AlGaN2(11-20) surface (P3m1), 6.3 Å thick film | PET-OMAD-S+D3(BJ) (machine-learned potential) | γ_surf 2.5 J m-2
6H-ZnS(10-10) surface, 11.1 Å thick film | DFT (LDA) (remark: doubtful: it includes the strain energy of another functional's geometry) | γ_surf 1.1 J m-2
NiHgAl4 (R-3m), (11-20) surface, 6.2 Å film | MACE-MPA-0 (machine-learned potential) | γ_surf 1.0 J m-2
AlIn2P2Sb(010) surface (Imm2), 6.4 Å thick film | DFT (LDA) | γ_surf 0.8 J m-2